Simulation summary

Li2ScSbSe4 (P2/m) by DFT (r2SCAN) → NN Sc–Se separation 2.74 Å, NN Li–Se separation 2.76 Å, NN Sb–Se separation 2.83 Å